DFT results

rev-vdW-DF2 gives silicon-assisted abstraction MoO₂Br₂* + Si* → MoO₂Br* + SiBr* on Mo(321) precovered with 5.4 Si per nm² (cell cross-section 1.11 nm^2) a Mo–Br distance in the transition state, breaking bond of 3.06 angstrom, a d_TS(Br-Si), forming bond of 2.54 angstrom, a magnitude of the TS imaginary frequency with the slab atoms held fixed of 72 cm⁻¹, a total net Bader charge of the adsorbed species in the TS geometry of -1.94 e and a zero-point energy contribution to the forward activation barrier of -0.01 eV.